Computed values

Crystal; Functional; Interatomic distance from nickel to the carbon atom of the leaving ligand in the reactant [Å]; Wiberg-Mayer bond order to the leaving group (total); Relaxed bond force constant k_relaxed for the bond that dissociates [N/m]; Bader charge of the leaving ligand in the reactant [e]; Electronic dissociation energy to unrelaxed fragments [kJ mol⁻¹]
gas-phase reaction Ni(CO)2 → Ni(CO) + CO; PBE0-D3(BJ); 1.748; 0.86; 280; -0.18; 207